Simulation summary

1. gas-phase negative ion formation via e⁻ + CF3CH2CF3 → CF3CHCF3 + H⁻, parent molecule: 1,1,1,3,3,3-hexafluoropropane: PBE0-D3(BJ)//ωB97X-D3(BJ) (remark: not checked against measurements) thermodynamic threshold energy at 0 K 3.73 eV
2. formation of the PFCl⁺/Cl⁻ ion pair in electron collisions with free PFCl2 molecules: r²SCAN-D4//ωB97X-D3(BJ) (remark: not checked against measurements) thermodynamic threshold energy at 0 K 8.71 eV
3. TiF(OH)2⁺ + OH + 2e⁻ channel in electron ionization of gas-phase TiF(OH)3: PBE0-D3(BJ)//ωB97X-D3(BJ) (remark: not checked against measurements) thermodynamic threshold energy at 0 K 12.34 eV
4. gas-phase DEA channel TiCl2(NH2)2 + e⁻ → TiCl2(NH2) + NH2⁻: r²SCAN-D4//ωB97X-D3(BJ) (remark: not checked against measurements) thermodynamic threshold energy at 0 K 2.98 eV
5. Ru(PF3)3⁻ + H dissociation channel of electron attachment to an isolated RuH(PF3)3 molecule: B2GP-PLYP-D3(BJ)//ωB97X-D3(BJ) (remark: not checked against measurements) thermodynamic threshold energy at 0 K -0.06 eV
6. the gas-phase ion-pair formation e⁻ + AsH2(NHtBu) → AsH(NHtBu)⁺ + H⁻ + e⁻: B2GP-PLYP-D3(BJ)//ωB97X-D3(BJ) (remark: not checked against measurements) thermodynamic threshold energy at 0 K 8.89 eV
7. gas-phase dissociative electron attachment e⁻ + SnCl3(NHtBu) → SnCl3 + NHtBu⁻: PBE0-D3(BJ)//ωB97X-D3(BJ) (remark: not checked against measurements) thermodynamic threshold energy at 0 K 2.12 eV
8. formation of the ScCl2⁺/Br⁻ ion pair in electron collisions with free ScCl2Br molecules: r²SCAN-D4//ωB97X-D3(BJ) (remark: not checked against measurements) thermodynamic threshold energy at 0 K 8.25 eV
9. the gas-phase dissociative ionization e⁻ + MoSF → MoS + F⁺ + 2 e⁻: PBE0-D3(BJ)//ωB97X-D3(BJ) (remark: not checked against measurements) thermodynamic threshold energy at 0 K 22.91 eV
10. dipolar dissociation (DD) channel e + HSCH2CH2SH → H⁻ + [HSCHCH2SH]⁺ + e (gas phase, rearranged cation), parent molecule: 1,2-ethanedithiol: CCSD(T)//ωB97X-D3(BJ) (remark: not checked against measurements) thermodynamic threshold energy at 0 K 10.16 eV
11. gas-phase dissociative ionization e⁻ + SiMe2Br → SiMe2⁺ + Br + 2 e⁻: r²SCAN-D4//ωB97X-D3(BJ) (remark: not checked against measurements) thermodynamic threshold energy at 0 K 10.93 eV
12. dissociative electron attachment to gas-phase Mg(NH2) giving NH2⁻ and Mg: CCSD(T)//ωB97X-D3(BJ) (remark: not checked against measurements) thermodynamic threshold energy at 0 K 1.21 eV
13. gas-phase dissociative ionization e⁻ + ZrCpCl3 → ZrCl3⁺ + Cp + 2 e⁻: PBE0-D3(BJ)//ωB97X-D3(BJ) (remark: not checked against measurements) thermodynamic threshold energy at 0 K 11.99 eV
14. gas-phase electron–NbO(OH)3 collision process yielding the Nb(OH)3⁺ fragment ion, a neutral O atom and 2 free electrons: CCSD(T)//ωB97X-D3(BJ) (remark: not checked against measurements) thermodynamic threshold energy at 0 K 14.27 eV
15. electron-induced heterolysis PtO(OH)2 → PtO(OH)⁺ + OH⁻ in the gas phase: CCSD(T)//ωB97X-D3(BJ) (remark: not checked against measurements; some of this molecule's thresholds have a large triples correction) thermodynamic threshold energy at 0 K 9.97 eV
16. gas-phase dissociative ionization e⁻ + c-C3F6O → C2F3O (SMILES F[C]1OC1(F)F) + CF3⁺ + 2 e⁻, parent molecule: hexafluoropropylene oxide: r²SCAN-D4//ωB97X-D3(BJ) thermodynamic threshold energy at 0 K 12.98 eV
17. gas-phase ion-pair formation e⁻ + GeF4(py) → GeF4⁻ + pyridine⁺ + e⁻, py: pyridine: PBE0-D3(BJ)//ωB97X-D3(BJ) (remark: not checked against measurements) thermodynamic threshold energy at 0 K 8.24 eV
18. the gas-phase dissociative electron attachment e⁻ + BMe(OH)2 → BMe(OH)⁻ + OH: CCSD(T)//ωB97X-D3(BJ) (remark: not checked against measurements) thermodynamic threshold energy at 0 K 6.07 eV
19. the gas-phase dissociative electron attachment e⁻ + SeH(SiMe3) → Se(SiMe3) + H⁻: CCSD(T)//ωB97X-D3(BJ) (remark: not checked against measurements) thermodynamic threshold energy at 0 K 2.57 eV
20. gas-phase dissociative ionization e⁻ + WO2Me2 → WO2Me + CH3⁺ + 2 e⁻: r²SCAN-D4//ωB97X-D3(BJ) (remark: not checked against measurements) thermodynamic threshold energy at 0 K 13.56 eV
21. gas-phase dissociative electron attachment e⁻ + BMe2(SMe) → BMe(SMe)⁻ + CH3: PBE0-D3(BJ)//ωB97X-D3(BJ) (remark: not checked against measurements) thermodynamic threshold energy at 0 K 3.87 eV
22. gas-phase dissociative ionization e⁻ + GeH2(iBu) → GeH(iBu)⁺ + H + 2 e⁻: PBE0-D3(BJ)//ωB97X-D3(BJ) (remark: not checked against measurements) thermodynamic threshold energy at 0 K 10.12 eV
23. gas-phase dissociative ionization e⁻ + TiF4(thf) → TiF3(thf)⁺ + F + 2 e⁻, thf: tetrahydrofuran: B2GP-PLYP-D3(BJ)//ωB97X-D3(BJ) (remark: not checked against measurements) thermodynamic threshold energy at 0 K 12.00 eV
24. gas-phase ion-pair formation e⁻ + AlCp → Al⁺ + Cp⁻ + e⁻: B2GP-PLYP-D3(BJ)//ωB97X-D3(BJ) (remark: not checked against measurements) thermodynamic threshold energy at 0 K 8.05 eV